First-principles data

Calculations on Rb3SbF6 (space group R3) (+2% biaxial strain in the (0001) plane) with DSH yield a calculated band gap of 8.4 eV.
Calculations on MgBe3Po4 (space group P-43m) with HSE06 yield a calculated band gap of 2.0 eV.
With r²SCAN, we obtain for HfSi3O8 (space group P2/m) an avg. NN distance at the Hf site (6 neighbors) of 2.030 angstrom.
With WC, we obtain for Ni5In (space group Cmmm) (spins ferromagnetic) a calculated band gap of 0.0 eV.
Measurements on GaAs (phase not stated) find a density of 5.34 g/cm³ (single crystal, 4 K). With r²SCAN, we obtain for GaAs (space group P63/mmc) a mass per unit volume of 6.285 g/cm^3, a mean NN distance of 2.674 angstrom, an a-axis length of 3.737 angstrom, a cell length c of 6.318 angstrom and an avg. NN distance at the Ga site (6 neighbors) of 2.674 angstrom.
Calculations on LaRuIrAsP (space group C222) with PBEsol yield a calculated band gap of 0.0 eV.
Calculations on La4In2O (space group I4/mmm) with MACE-MPA-0 (machine-learned potential) yield a stiffness matrix element C44 of 13.48 GPa, a polycrystalline Poisson's ratio ν (Hill average) of 0.322, an aggregate compressional wave velocity V_P of 3.511 km/s, a transverse sound velocity v_t of the polycrystalline aggregate of 1.800 km/s and a θ_D from the mean sound velocity of 194.3 K.
Calculations on Ti2TaSiGe5 (space group C2) with r²SCAN yield a DOS within ~0.2 eV of E_F of 0.304 states/eV per atom.
Calculations on LaFCl2 (space group P63/mmc) (-1.6% biaxial strain in the (0001) plane) with HSE06+BSE (remark: doubtful) yield an E_b^exc of the direct-exciton ground state of 1.368 eV, an E_X (lowest bright state) of 4.833 eV and a RI at 589 nm (incl. excitons) of 1.872.
Calculations on V2MoSe4Te2 (space group P3m1) (on the lattice of Ta2MoSe4Te2) with PBEsol+DMFT yield a calculated band gap of 0.0 eV.
With MS0, we obtain for CaYSe2 (space group P4/mmm) a V/N of 25 Å3/atom.
Calculations on C12H8AuN5O3 (space group C2) (+1.5% biaxial strain in the (001) plane, other dimensions held) with r2SCAN+D4+SOC (remark: doubtful) yield an electron effective mass m* of 3.44 m_e.
With PBEsol, we obtain for Ba2Pd3SiZn4 (space group C222) a DOS within ~0.2 eV of E_F of 0.359 states/eV per atom.
Calculations on AgCuIn (space group I4/mmm) with PBEsol+D3(BJ) yield a formation energy per atom of 0.1 eV atom⁻¹.
Calculations on SrPbO3 (space group R-3c) with MS-B86bl (remark: doubtful) yield a m_h* (harmonic average over directions) of 0.974 m_e.
Calculations on RhNiSi3Ge (space group P21/m) with PBEsol yield a formation energy per atom of -0.4 eV atom⁻¹.
Calculations on AgInSe2 (space group P42/m) with SevenNet-0 (machine-learned potential) yield a minimum optical phonon frequency ω_min at the Γ point (imaginary modes negative) of 34.55 cm-1.
With HSE06, we obtain for Cu4ReTe3Se (space group Cm) (on the lattice of Cu4MnTe3Se) a maximum spin magnetic moment on a single atom of 2.449 μ_B.
With r²SCAN, we obtain for CaMgSb (space group I4/mmm) (-2% uniaxial strain along [001]) a mean transverse strain ε_trans of 0.289 %.
Calculations on CsPdBr3 (space group P63/mmc) (on the lattice of CsNiBr3) with PBEsol yield a DOS within ~0.2 eV of E_F of 0.935 states/eV per atom.
Calculations on TiSn2S4Se2 (space group Cm) with PET-MAD-S 1.6+D3(BJ) (machine-learned potential) yield a formation energy per atom of -0.8 eV atom⁻¹.
Calculations on RbCd4P2Bi (space group R-3m) with PET-OMat-S (machine-learned potential) yield a stiffness matrix element C44 of 11.93 GPa, a polycrystalline Poisson's ratio ν (Hill average) of 0.286, an aggregate compressional wave velocity V_P of 2.981 km/s, a transverse sound velocity v_t of the polycrystalline aggregate of 1.632 km/s and a θ_D from the mean sound velocity of 175.3 K.
Calculations on Au2B2S2TeSe (space group C2) with PBEsol (remark: without LO-TO splitting) yield a highest Γ-point phonon frequency of 661 cm-1.
With DD-r2SCANH, we obtain for K2CN2 (space group C2/m) a calculated band gap of 6.4 eV.